Computed values

Crystal	Symmetry	System	Method	Result
TiAl (titanium aluminide)	Pmma	-	PET-OMAD-S (machine-learned potential)	min. optical phonon freq. at Γ (imag. as negative) 102.1 cm⁻¹
CuAgIn4 intermetallic	P4/mmm	-	HSE	min. optical phonon freq. at Γ (imag. as negative) 65.61 cm⁻¹
Cd2HgZnS4 (cadmium mercury zinc sulfide)	P-4m2	-	GAM	min. optical phonon freq. at Γ (imag. as negative) 28.71 cm⁻¹
Ta3Nb5Au2	Amm2	-	GGA-PBEsol	min. optical phonon freq. at Γ (imag. as negative) 37.86 cm⁻¹
AuIrTe2 (gold iridium telluride)	R-3m	-	LDA	min. optical phonon freq. at Γ (imag. as negative) 48.83 cm⁻¹
Co5Pd intermetallic	P-3m1	at 15 GPa	MEAM (force field)	min. optical phonon freq. at Γ (imag. as negative) 79.88 cm⁻¹
LiZrIrGe (lithium zirconium iridium germanide)	F-43m	-	GGA-PBEsol	min. optical phonon freq. at Γ (imag. as negative) 162.3 cm⁻¹; average lattice thermal conductivity at 300 K 10.10 W/mK; directionally averaged lattice thermal conductivity at 300 K without isotope scattering 10.43 W/mK
Sc2RuPt intermetallic	P4/mmm	+3% biaxial strain in the (100) plane, other dimensions held	GGA-PBEsol	min. optical phonon freq. at Γ (imag. as negative) 111.8 cm⁻¹